Computed values

According to HSE, Ba vacancy in Ba2Ca(BO3)2 (C2/m) (remark: further charges may be stable) has a transition level above valence band (0/-1) of 0.53 eV and a transition level below conduction band (0/-1) of 5.36 eV. According to r²SCAN, C_i in amorphous GeO2 (site-averaged) (remark: the same calculation in HSE06 failed its lab check; a learned potential made the glass) has a transition level above valence band (0/-1) of 4.05 eV. According to PBE0, the Hf_Al-Hf_Al complex in rhombohedral AlLaO3 (R-3c) (remark: the host may rearrange around Hf_Al–Hf_Al(-1); the host may rearrange around Hf_Al–Hf_Al(-2); at or just beyond a band edge in HSE06) has a transition level above valence band (-1/-2) of 5.89 eV and a transition level below conduction band (-1/-2) of 0.31 eV. At the HSE level, Al_i in zinc-blende GeSi (F-43m) (remark: further charges may be stable) shows a transition level above valence band (+1/0) of 1.08 eV and a transition level below conduction band (+1/0) of 0.02 eV. At the HSE level, Zr_Sc in rhombohedral ScBiTe3 (R3m) shows a transition level above valence band (+1/0) of 0.92 eV and a transition level below conduction band (+1/0) of 0.37 eV. According to DD-RSH-CAM, Fe_Nb in monoclinic Nb3CuO8 (P2_1/c) (reduced coordinates (0.25, 0.75, 0.42), position 4e) (remark: further charges may be stable) has a transition level above valence band (-1/-2) of 2.16 eV, a transition level below conduction band (-1/-2) of 0.38 eV, a transition level above valence band (-2/-3) of 2.35 eV and a transition level below conduction band (-2/-3) of 0.19 eV. According to r2SCAN+rVV10 with HSE06 band edges, S_F in orthorhombic AgC6F5 (Cmcm) (at (x, y, z) = (0.24, 0.4, 0.25), Wyckoff 8g) has a transition level above valence band (+1/0) of 0.12 eV. At the DD-RSH-CAM level, W on Ta's site in TlTaS3 (Pnma) shows a transition level above valence band (+1/0) of 0.61 eV, a transition level below conduction band (+1/0) of 0.55 eV, a transition level above valence band (0/-1) of 1.03 eV and a transition level below conduction band (0/-1) of 0.12 eV. At the DD-RSH-CAM level, V_Se in hexagonal Te2Se (P6_3mc) (remark: further charges may be stable) shows a transition level above valence band (+2/0) of 0.59 eV and a transition level below conduction band (+2/0) of 0.11 eV. According to r2SCAN with HSE06 band edges, H_i in monoclinic V3AlO9 (C2/c) has a transition level above valence band (0/-1) of 3.45 eV and a transition level below conduction band (0/-1) of 0.45 eV. At the r2SCAN with HSE06 band edges level, Nb_Sc in wolframite-type NbScO4 shows a transition level above valence band (+2/+1) of 3.96 eV, a transition level below conduction band (+2/+1) of 1.16 eV, a transition level above valence band (+1/0) of 4.32 eV, a transition level below conduction band (+1/0) of 0.81 eV, a transition level above valence band (0/-1) of 4.71 eV and a transition level below conduction band (0/-1) of 0.41 eV. At the HSE level, Ge_Sn in orthorhombic SnAg2GeS4 (Pmn2_1) shows a transition level above valence band (0/-2) of 1.87 eV and a transition level below conduction band (0/-2) of 0.32 eV. According to r2SCAN with HSE06 band edges, C_O in ε-V4Ag2O11 (Wyckoff site 4i, x = 0.32, y = 0, z = 0.36) (remark: further charges may be stable) has a transition level above valence band (+4/+3) of 1.26 eV and a transition level below conduction band (+4/+3) of 0.64 eV. At the HSE level, interstitial Ni in amorphous Ta2O5 (mean over sites) (remark: this method failed its lab check; a learned potential made the glass; the carrier often lies away from the defect) shows a transition level above valence band (+4/+3) of 1.46 eV, a transition level below conduction band (+4/+3) of 3.42 eV, a transition level above valence band (+4/+2) of 1.14 eV and a transition level below conduction band (+4/+2) of 3.74 eV. At the HSE level, V_O in tetragonal Li3NaSiO4 (I4_1/a) (frac. coords [0.1, 0.41, 0.45], Wyckoff symbol 16f) (remark: further charges may be stable) shows a transition level above valence band (+2/0) of 3.65 eV and a transition level below conduction band (+2/0) of 2.82 eV. According to HSE, Te_Ge in orthorhombic Ag2GeTeS2 (Imm2) has a transition level above valence band (+1/0) of 0.01 eV and a transition level below conduction band (+1/0) of 0.97 eV. According to r2SCAN with HSE06 band edges, Co_Ba in B1 BaO (remark: further charges may be stable) has a transition level above valence band (+1/-1) of 2.06 eV and a transition level below conduction band (+1/-1) of 1.26 eV. At the r2SCAN with HSE06 band edges level, vanadium substituting for La in cubic La2BaO4 (Fd-3m) (remark: further charges may be stable) shows a transition level above valence band (+2/+1) of 2.80 eV, a transition level below conduction band (+2/+1) of 2.04 eV, a transition level above valence band (+1/0) of 3.56 eV, a transition level below conduction band (+1/0) of 1.28 eV, a transition level above valence band (0/-1) of 4.11 eV and a transition level below conduction band (0/-1) of 0.72 eV. At the r2SCAN with HSE06 band edges level, V vacancy in TaVO5 (P21/c) (site 4e at 0.15 0.74 0.56) shows a transition level above valence band (+3/+2) of 1.87 eV and a transition level below conduction band (+3/+2) of 1.74 eV. At the HSE level, Ni_W in 3R-WSe2 (R3m) shows a transition level above valence band (0/-1) of 0.71 eV, a transition level below conduction band (0/-1) of 0.83 eV, a transition level above valence band (-1/-2) of 1.07 eV, a transition level below conduction band (-1/-2) of 0.47 eV, a transition level above valence band (-2/-3) of 1.50 eV and a transition level below conduction band (-2/-3) of 0.04 eV. At the r2SCAN with HSE06 band edges level, B incorporated on the Zn sublattice in ZnO (remark: further charges may be stable) shows a transition level above valence band (+1/0) of 2.49 eV. According to r2SCAN with HSE06 band edges, W on Hf's site in HfO2 (Pca21) (remark: further charges may be stable) has a transition level above valence band (-1/-3) of 5.01 eV and a transition level below conduction band (-1/-3) of 1.07 eV. According to r2SCAN with HSE06 band edges, W_Ta in rhombohedral Ta4Ag2O11 (R-3c) (Wyckoff site 6b, x = 0, y = 0, z = 0) has a transition level above valence band (+1/0) of 3.33 eV, a transition level below conduction band (+1/0) of 0.80 eV, a transition level above valence band (0/-1) of 3.51 eV, a transition level below conduction band (0/-1) of 0.62 eV, a transition level above valence band (-1/-2) of 3.75 eV and a transition level below conduction band (-1/-2) of 0.38 eV. At the r2SCAN with HSE06 band edges level, W_Y in monoclinic WYN3 (P2_1/m) shows a transition level above valence band (+3/+2) of 1.43 eV, a transition level below conduction band (+3/+2) of 0.96 eV, a transition level above valence band (+2/+1) of 1.73 eV, a transition level below conduction band (+2/+1) of 0.66 eV, a transition level above valence band (+1/0) of 2.14 eV and a transition level below conduction band (+1/0) of 0.25 eV. According to HSE, O vacancy in GaNbO4 (C2/m) (site 4i at 0.14 0 0.02) has a transition level above valence band (-1/-2) of 4.76 eV and a transition level below conduction band (-1/-2) of 0.36 eV. At the r2SCAN with HSE06 band edges level, W on Mg's site in Ca2MgWO6 (P21/c) shows a transition level above valence band (-1/-2) of 4.74 eV and a transition level below conduction band (-1/-2) of 0.11 eV. At the r2SCAN with HSE06 band edges level, Fe on Zr's site in ZrTiO4 (P2/c) (remark: further charges may be stable) shows a transition level above valence band (+4/+3) of 0.77 eV. According to r2SCAN with HSE06 band edges, interstitial B in chalcopyrite CuBSe2 (I-42d) (remark: further charges may be stable) has a transition level above valence band (+1/-1) of 1.08 eV and a transition level below conduction band (+1/-1) of 1.31 eV. At the DD-RSH-CAM level, In_Sn in monoclinic Sn2Zr3Se8 (C2/m) (remark: further charges may be stable) shows a transition level above valence band (+1/-1) of 0.48 eV and a transition level below conduction band (+1/-1) of 0.38 eV. According to HSE, V_Ga in tetragonal BiGaPt2Zr2 (I-42d) has a transition level above valence band (-2/-3) of 0.91 eV and a transition level below conduction band (-2/-3) of 0.33 eV. According to r2SCAN with HSE06 band edges, Al_Sn in orthorhombic SnSrO3 (Imma) (remark: further charges may be stable; The perfect crystal gains by a distortion that a defect or a carrier set off in another calculation, so it is probably unstable at 0 K, and these numbers are for the undistorted form) has a transition level above valence band (+2/0) of 0.77 eV and a transition level below conduction band (+2/0) of 2.70 eV. At the DD-RSH-CAM level, Ti_Al in cubic AlAs shows a transition level above valence band (+1/0) of 0.53 eV, a transition level below conduction band (+1/0) of 1.71 eV, a transition level above valence band (0/-1) of 1.76 eV and a transition level below conduction band (0/-1) of 0.49 eV.